{"compound": "alpha-quartz SiO2", "space_group": "P3221", "system": "interstitial B, charge +2, spin 1/2, about C1 symmetry", "method": "DD-PBE0 on HSE06 geometries", "remark": "this charge is never the stable one", "net unpaired spin on all boron atoms combined [electrons]": 0.74, "net unpaired spin on all oxygen atoms combined [electrons]": 0.24, "net unpaired spin on all silicon atoms combined [electrons]": 0.03}
{"compound": "4H-silicon carbide", "system": "B_C, 4H, q = +1, S = 1, C(k) site, approx. Cs point group", "method": "DD-PBE0 on HSE06 geometries", "remark": "the ground state is unsure", "net unpaired spin on all boron atoms combined [electrons]": 0.52, "net unpaired spin on all carbon atoms combined [electrons]": 1.13, "net unpaired spin on all silicon atoms combined [electrons]": 0.34}